First-principles data

- hexagonal CsBeSb [P$\bar{6}$m2]: PBEsol on HSE06 bands + spin-orbit coupling electron mobility (directional average, 300 K) 56.09 cm²/Vs, basal-plane component of the electron mobility tensor at 300 K 69.42 cm²/Vs, μ$_e$,∥c (300 K) 29.43 cm²/Vs, μ$_p$ at 300 K (isotropic average) 93.16 cm²/Vs, μ$_h$ in the basal plane at 300 K 136.9 cm²/Vs, c-axis hole mobility at 300 K 5.666 cm²/Vs
- Ge2Si [P-3m1]: PBEsol on HSE06 bands + spin-orbit coupling (remark: doubtful) electron mobility (directional average, 300 K) 903.2 cm²/Vs, basal-plane component of the electron mobility tensor at 300 K 941.8 cm²/Vs, average electron mobility μ$_e$ parallel to the strain plane at 300 K 941.8 cm²/Vs
- trigonal BaMgPH [P3m1]: PBEsol on HSE06 bands + spin-orbit coupling electron mobility (directional average, 300 K) 64.73 cm²/Vs, basal-plane component of the electron mobility tensor at 300 K 74.56 cm²/Vs, μ$_e$,∥c (300 K) 45.08 cm²/Vs, μ$_p$ at 300 K (isotropic average) 45.75 cm²/Vs, μ$_h$ in the basal plane at 300 K 54.93 cm²/Vs, c-axis hole mobility at 300 K 27.38 cm²/Vs
- SrCaSi [F-43m]: PBEsol on HSE06 bands + spin-orbit coupling electron mobility (directional average, 300 K) 87.47 cm²/Vs
- NaGeAs [R3m]: PBEsol on HSE06 bands + spin-orbit coupling electron mobility (directional average, 300 K) 249.9 cm²/Vs, basal-plane component of the electron mobility tensor at 300 K 307.9 cm²/Vs, μ$_e$,∥c (300 K) 134.0 cm²/Vs, μ$_p$ at 300 K (isotropic average) 64.65 cm²/Vs, c-axis hole mobility at 300 K 173.7 cm²/Vs
- BaMg2S3 [P-3m1]: PBEsol on HSE06 bands + spin-orbit coupling electron mobility (directional average, 300 K) 40.85 cm²/Vs, basal-plane component of the electron mobility tensor at 300 K 44.65 cm²/Vs, μ$_e$,∥c (300 K) 33.26 cm²/Vs, μ$_p$ at 300 K (isotropic average) 37.51 cm²/Vs, μ$_h$ in the basal plane at 300 K 24.47 cm²/Vs, c-axis hole mobility at 300 K 63.58 cm²/Vs
- AlBN2 [Pmc21], -1% biaxial strain in the (001) plane: PBEsol on HSE06 bands + spin-orbit coupling electron mobility (directional average, 300 K) 99.69 cm²/Vs, average electron mobility μ$_e$ parallel to the strain plane at 300 K 134.0 cm²/Vs, μ$_e$,⊥(300 K) along the strain-plane normal 30.98 cm²/Vs, μ$_p$ at 300 K (isotropic average) 66.05 cm²/Vs, μ$_h$ (strain-plane average, 300 K) 86.42 cm²/Vs, out-of-plane hole mobility at 300 K (normal to the strain plane) 25.31 cm²/Vs
- tetragonal SrCaS$_2$ [P4/mmm], -1.5% isotropic strain within the (001) plane: PBEsol on HSE06 bands + spin-orbit coupling electron mobility (directional average, 300 K) 57.93 cm²/Vs, average electron mobility μ$_e$ parallel to the strain plane at 300 K 57.32 cm²/Vs, μ$_e$,⊥(300 K) along the strain-plane normal 59.15 cm²/Vs
- LiYRhP [F-43m]: PBEsol on HSE06 bands + spin-orbit coupling (remark: doubtful) electron mobility (directional average, 300 K) 57.65 cm²/Vs
- rhombohedral Mg$_2$AsH [R$\bar{3}$m]: PBEsol on HSE06 bands + spin-orbit coupling electron mobility (directional average, 300 K) 105.7 cm²/Vs, basal-plane component of the electron mobility tensor at 300 K 110.5 cm²/Vs, μ$_e$,∥c (300 K) 96.00 cm²/Vs, μ$_p$ at 300 K (isotropic average) 56.75 cm²/Vs, μ$_h$ in the basal plane at 300 K 85.08 cm²/Vs, c-axis hole mobility at 300 K 0.095 cm²/Vs
- rhombohedral GaAlN$_2$ [R$\bar{3}$m], uniaxial strain ε = +2.25% along [0001]: PBEsol on HSE06 bands + spin-orbit coupling electron mobility (directional average, 300 K) 509.8 cm²/Vs, longitudinal electron mobility (parallel to stress, 300 K) 500.5 cm²/Vs, μ$_n$ (⊥ stress, avg., 300 K) 514.4 cm²/Vs, μ$_p$ at 300 K (isotropic average) 31.24 cm²/Vs, hole mobility parallel to the applied stress at 300 K 7.592 cm²/Vs, mean hole mobility transverse to the applied stress at 300 K 43.06 cm²/Vs [measured: Al0.5Ga0.5N (alloy, P63mc): electron mobility = 74 cm²/(V s) (film, 4.4e+18 carriers per cm³, n-type, Si-In co-doped); Al0.5Ga0.5N (alloy, wurtzite, P63mc): hole mobility = 2.7 cm²/(V s) (film, 2.2e+17 carriers per cm³, p-type, Mg-doped, on AlN/sapphire template)]
- zinc-blende ZnSe, under +3.6% shear between [110] and [001]: PBEsol on HSE06 bands + spin-orbit coupling electron mobility (directional average, 300 K) 741.1 cm²/Vs, μ$_p$ at 300 K (isotropic average) 96.36 cm²/Vs [measured: unstrained ZnSe (F-43m): electron mobility = 540 cm²/(V s) (300 K, drift mobility, purest material); unstrained ZnSe (zincblende, F-43m): hole mobility = 28 cm²/(V s) (300 K, intrinsic)]